* (101)-oriented alpha-cristobalite SiO2 with 4.9 Q3 Si-OH surface sites per nm², band of the C-C stretch of CH bonded to two C and Hf (the higher in wavenumber of 2 such; 2 modes per cell) at the reacting site before the step O-Hf(C5H5)(NMe2)(OH)* + H2O → O-Hf(C5H5)(OH)2* + HNMe2 (earlier: HfCp(NMe2)3 binds at O-H and loses NMe2 as HNMe2, then H2O replaces the grafted group's NMe2 with OH, releasing HNMe2), cell area 1.6 nm²: rev-vdW-DF2 (remark: such values missed their lab check in r2SCAN+rVV10) harmonic wavenumber (intensity-weighted mean) 1358 cm-1